MgCd4O5 (space group I-4) by PBEsol → bulk modulus 108 GPa
Au3Cs3P2 (space group R-3m, No. 166) by PBEsol → mean atomic volume 30.9 A^3/atom
Ti2WPd (space group Immm) by r2SCAN → unit cell dimension a 4.438 Å, unit-cell parameter b 4.441 Å, cell length c 6.280 Å, ρ 10.36 g/cm3, average nearest-neighbor distance 2.718 Å, average distance d_avg from Pd to the 8 nearest atoms 2.719 Å
ScGe2 (space group Cmcm), +1% biaxial strain in the (001) plane by HSE12s → mean atomic volume 18.6 A^3/atom